Calculated properties

Formula, Symmetry, Case, Theory, Average volume per atom [A^3/atom]
trigonal ordered W₀.₂₅Mo₀.₇₅Se₁.₂₅Te₀.₇₅, P3m1, at a pressure of 8 GPa, rev-vdW-DF2, 19.8
tetragonal Na₃PO₄, I4̄2m, -, r²SCAN, 13.5
orthorhombic NbNBr, Pmn2₁, -, LDA, 20.0
cubic ordered Ge₂.₅Si₀.₅N₄, F4̄3m, +3% (111) biaxial strain, PET-MAD-S 1.6 (machine-learned potential), 10.1